DFT results

DFT (PBEsol) predicts that the band of the rock of GeH3 bonded to Ge (2 modes per cell) at the reacting site before the step GeH3* → GeH* + H2(g) (at two bonded surface atoms (Ge-GeH3 and Ge-H)) on Si(110) covered with hydrogen except at the reacting site (1.3 nm² cell) (remark: not checked against measurements) has an infrared intensity per cell for polarization perpendicular to the surface of 1.5 km/mol.
RPBE//r²SCAN+rVV10 predicts that the ligand transfer O* + SiF4 → O-SiF3* + F*, which hands F to a top Zn atom (originally bonded to 3 O) on bare (10-10) face of hexagonal wurtzite ZnO (1.34 nm² cell) (remark: not checked against measurements) has an adsorption energy of the reactant in the initial state, negative when bound of -0.73 eV and a reaction energy referenced to the separated reactants of -0.44 eV.
RPBE//rev-vdW-DF2 predicts that MoCl4(g) + 4/3 SiH3CH3(g) → Mo(s) + 4/3 SiCl3CH3(g) + 2 H2(g) (remark: this method missed its lab check, putting depositions too far uphill) has an E_elec(products) − E_elec(reactants) of -2.35 eV, a reaction Gibbs energy at 200 °C with all gaseous species at partial pressures of 1 bar of -2.65 eV, a reaction Gibbs energy at 300 °C with all gaseous species at partial pressures of 1 bar of -2.71 eV and a reaction Gibbs energy at 400 °C with all gaseous species at partial pressures of 1 bar of -2.76 eV.
r2SCAN meta-GGA gives an O atom (bonded to 1 In, 1 Ga and 1 Zn; 3.78 Å from the defect) at interstitial H (charge +1; as a hydroxyl; nearest metals Ga at 2.5 Å, Zn at 2.6 Å, Zn at 2.7 Å, In at 2.7 Å and Zn at 3.1 Å) in amorphous InGaZnO4 (remark: not checked against measurements; a learned potential made the glass; without the cell's charged background, about 0.2 eV higher per unit of positive charge; with the core hole its sign may differ) an initial-state O 1s binding energy relative to the average for oxygen in the defect-free film of -0.01 eV and a change in the atom's initial-state O 1s binding energy on introducing the defect of 0.18 eV.